Computed values

clean Rh(111), Cl atom (bonded to Nb, and to Rh of the surface; one of 2 alike) of intact adsorbed NbCl5, adsorbed at a surface density of 1.01 × 10¹⁴ per cm² by r2SCAN ΔSCF on r2SCAN+rVV10 geometries (remark: not checked against measurements; at best metastable, as a reacted form is lower) => ΔE$_B$(Cl 2p3/2) + Φ(adsorbate-free surface), relative to the average over 5 Cl bonded to Nb in gaseous NbCl$_5$ -2.13 eV, initial-state part of the Cl 2p3/2 shift (relative to Cl bonded to Nb in gaseous NbCl5, a mean over 5 such atoms, after adding the adsorbate-free surface's work function) 0.35 eV, final-state (screening) part of the Cl 2p3/2 shift (relative to Cl bonded to Nb in gaseous NbCl5, a mean over 5 such atoms, after adding the adsorbate-free surface's work function) -2.48 eV
bare α-Al2O3(0001), Cl atom (bonded to Al of the surface; one of 2 alike) of reacted SiCl2 (split into Si (on O) and 2 × Cl (on Al)), coverage 0.73 per nm² by r2SCAN ΔSCF on r2SCAN+rVV10 geometries (remark: not checked against measurements; other products may be lower) => Cl 2p3/2 XPS chemical shift referenced to the Cl atom bonded to Si in the free SiCl$_2$ molecule -3.20 eV, initial-state contribution to the Cl 2p3/2 core-level shift relative to Cl bonded to Si in gas-phase SiCl$_2$ -2.56 eV, final-state contribution to the Cl 2p3/2 core-level shift relative to Cl bonded to Si in gas-phase SiCl$_2$ -0.64 eV
hydroxylated monoclinic HfO2(-111), with 2.3 terminal OH, 2.3 bridging OH and 2.3 H2O per nm², Cl atom (bonded to Si, and to Hf of the surface; accepting an H bond from O) of intact adsorbed SiMe3Cl, coverage 0.76 per nm² by r2SCAN ΔSCF on r2SCAN+rVV10 geometries (remark: not checked against measurements) => ΔBE(Cl 2p3/2) relative to gas-phase (CH3)3SiCl (Cl bonded to Si) -0.33 eV, initial-state part of the Cl 2p3/2 shift (relative to Cl bonded to Si in gaseous SiMe3Cl) 0.98 eV, final-state (screening) part of the Cl 2p3/2 shift (relative to Cl bonded to Si in gaseous SiMe3Cl) -1.31 eV
hydroxylated anatase TiO2(001), with 4.7 terminal OH per nm², Cl atom (bonded to Mo; accepting an H bond from O; one of 4 alike) of intact adsorbed MoOCl4, coverage 0.78 per nm² by PBEsol ΔSCF on r2SCAN+rVV10 geometries (remark: not checked against measurements; the real surface's full reconstruction is left out) => Cl 2p3/2 XPS chemical shift referenced to the Cl atom bonded to Mo in the free MoOCl$_4$ molecule -1.42 eV
bare monoclinic-phase ZrO$_2$ (001) substrate, Cl atom (bonded to Zr of the surface) of reacted MoO2Cl2 (split into ClMoO2 (on O and Zr) and Cl (on Zr)), adsorbed at a surface density of 0.93 × 10¹⁴ per cm² by HSE06 ΔSCF on r2SCAN+rVV10 geometries (remark: not checked against measurements; the surface is metastable, as it has a lower form; other products may be lower) => Cl 2p3/2 XPS chemical shift referenced to the Cl atom bonded to Mo in the free MoO$_2$Cl$_2$ molecule -3.35 eV
β-Si3N4(0001) with 6.0 NH2 and 6.0 NH per nm², Cl atom (in Cl2H3N2Si; bonded to Si; one of 2 alike) of the adsorbed product of the step N-SiCl3* + N2H4 → N-SiCl2(NHNH2)* + HCl (earlier: SiCl4 binds at N-H and loses Cl as HCl), coverage 0.67 per nm² by r2SCAN ΔSCF on r2SCAN+rVV10 geometries (remark: not checked against measurements; the product may have lower forms) => Cl 2p3/2 XPS chemical shift referenced to the Cl atom bonded to Si in the free SiCl$_4$ molecule -2.49 eV, initial-state contribution to the Cl 2p3/2 core-level shift relative to Cl bonded to Si in gas-phase SiCl$_4$ -1.49 eV, final-state contribution to the Cl 2p3/2 core-level shift relative to Cl bonded to Si in gas-phase SiCl$_4$ -1.00 eV